Ca2S5Y2 (P4/m)
functional: r²SCAN+rVV10
relative mass loss Δm/m0 for the first S removal step: 3.4 %